4H-SiC [P63mc], Mg on Si's site next to Mg on Si's site, 4H polytype, charge -1, spin 3/2, on the hexagonal site of Si and the quasi-cubic site of Si, about C1 symmetry, nucleus: Si with 4 C at 1.81 to 1.89 Å, 3.89 Å from the atom with the most spin | DD-PBE0 on HSE06 geometries (remark: the isotropic part lacks core polarization) | isotropic part of the ²⁹Si hyperfine tensor 10.0 MHz | anisotropic ²⁹Si hyperfine constant b (A∥ = a + 2b) -0.47 MHz
baddeleyite-type HfO2, Lu dopant on a Hf site complexed with a C dopant on an O site, ground-state structure at each charge state q | DD-r2SCAN (remark: the supercell may bias an open shell's anisotropy; not checked against measurements) | change in formation energy per unit tensile biaxial strain in the (001) plane for charge state +2 with the Fermi level at the valence band maximum -139 meV/% | slope of defect formation energy vs. tensile strain, uniaxial stress along [100], charge +2, Fermi level at the valence band edge -2 meV/%